single adsorbed Rh atom on Rh(111) surface-alloyed with Bi to 25% of the top layer | DFT (PBEsol) (remark: the added element's arrangement is assumed) | shortest adatom–Rh bond length at the global-minimum site: 2.51 Å | zad − z_top(clean) at the lowest-energy site: 1.24 Å | Bader charge q in the most favorable site: -0.15 e | unsigned Hirshfeld spin moment of the adatom in its ground-state adsorption site: 0.00 μ_B